Calculated properties

At the WC level, Pb3SeTe2 [I4/mmm] shows a ΔEf of -0.40 eV atom⁻¹.